HfW3Mo4N8 (Pm), C substituting for N (site 5 of 8), 6.25% C by HSE06 (remark: doubtful: the cells may differ in a second way, such as a distortion that only some of them made, so their differences needn't come from the stated change) -> DOS within ~0.4 eV of E$_F$ 0.256 states/eV per atom
InGa$_5$Se$_5$S (Cm) by rev-vdW-DF2 -> average volume per atom 25.2 Å³ per atom
Ir$_3$Co (Imm2) by MACE-MPA-0 (machine-learned potential) -> average volume per atom 13.7 Å³ per atom
In$_6$P$_2$AsSb$_3$ (Pm), substitutional Te impurity at the Sb site (Te$_{\mathrm{Sb}}$) (site 3 of 3), site fraction 1/6 by r2SCAN -> lattice constant a 7.729 Å, b 4.452 Å, unit cell dimension c 10.87 Å, average distance from the impurity site to the 4 nearest atoms 2.918 Å, atomic volume change ΔΩ/Ω$_0$ 1.308 %